Calculated properties

[PBE0-D3(BJ)] gas-phase reaction Zn(C5Me5)2 → Zn(C5Me5) + C5Me5: min. d(Zn-C) to the dissociating ligand, reactant structure = 1.982 Å, max. Zn-C bond length, leaving ligand in reactant = 3.256 Å, sum of Wiberg-Mayer bond orders to the leaving ligand = 0.65, reciprocal of the compliance constant of the bond that breaks = 184 N/m, q_Bader(leaving ligand) in the reactant = -0.43 e, De to unrelaxed fragments = 279 kJ/mol